Computed values

Calculations on a 2D slab of tungsten telluride (bilayer, 0° twist, Te atop Te) with PBEsol yield an IP of 4.7 eV.
With rSCAN, we obtain for a 2D slab of WSSe (bilayer, 180° twist, S on top of Se) (remark: doubtful) an IP of 4.6 eV.